At the r2SCAN+rVV10 level, the SnC2O4(11-1) surface [C2/c, No. 15] shows a surface energy of 0.19 J m-2. According to r2SCAN+rVV10, the ScTl3Se3(10-1) surface [P21/m, No. 11] has a surface energy of 0.31 J m-2. At the r2SCAN+rVV10 level, the AgTe5(023) surface [Cmcm, No. 63] shows a surface energy of 0.36 J m-2. According to r2SCAN, the Ga2Ag4Na(100) surface [I4/mmm, No. 139] has a surface energy of 0.77 J m-2. According to r2SCAN+rVV10, the stannite GaZn2CuSe4(001) surface [I-42m, No. 121] has a surface energy of 0.71 J m-2. According to r2SCAN, the Y2RaF8(021) surface [C2/m, No. 12] has a surface energy of 0.64 J m-2. According to r2SCAN, the Ga2TeSe2(110) surface [I41md, No. 109] has a surface energy of 0.40 J m-2. According to r2SCAN, the Al3Ti4(21-31) surface [P6/mmm, No. 191] has a surface energy of 2.12 J m-2. At the r2SCAN level, the ordered InTe0.5Se0.5(11-24) surface [P-6m2, No. 187] shows a surface energy of 0.47 J m-2. At the r2SCAN level, the skutterudite Ir2Sn3Te3(0001) surface [R-3, No. 148] shows a surface energy of 0.95 J m-2. At the r2SCAN level, the Al4CdO7(31-1) surface [C2/c, No. 15] shows a surface energy of 1.48 J m-2. At the r2SCAN level, the Sc2SbTe(20-21) surface [P63/mmc, No. 194] shows a surface energy of 0.78 J m-2. According to r2SCAN, the Cu3SeBr2(051) surface [Imm2, No. 44] has a surface energy of 0.19 J m-2. At the r2SCAN level, the Al5Y3O12 garnet(100) surface shows a surface energy of 1.83 J m-2. At the r2SCAN+rVV10 level, the BaK2O2(0001) surface [P-3m1, No. 164] shows a surface energy of 0.20 J m-2. At the r2SCAN level, the Al3Mn(221) surface [Pm-3m, No. 221] shows a surface energy of 1.13 J m-2.